TiNb2Co8Al [Fmm2, No. 42] | r2SCAN | formation energy referenced to the Pmmm phases of Ti3Co8Al and Nb3Co8Al 33.28 meV atom⁻¹